{"compound": "a-InZnO (In:Zn = 1:5)", "system": "Zn atom (neighbours O at 1.90, 1.97, 2.01 and 2.15 Å; nearest metal Zn at 2.70 Å; 2.72 Å from the defect) at an O vacancy (charge +2; the missing O was bonded to 4 Zn; nearest metals Zn at 1.7 Å, Zn at 2.4 Å, Zn at 2.7 Å, Zn at 2.9 Å and In at 3.1 Å)", "method": "DFT (r2SCAN)", "remark": "not checked against measurements; a learned potential made the glass; includes a lasting rearrangement of the glass; without the cell's charged background, about 0.2 eV higher per unit of positive charge; with the core hole its sign may differ", "initial-state Zn 1s binding-energy shift (relative to its element's mean in the defect-free film) [eV]": 0.76, "initial-state Zn 1s binding-energy shift (relative to the same atom without the defect) [eV]": 0.69}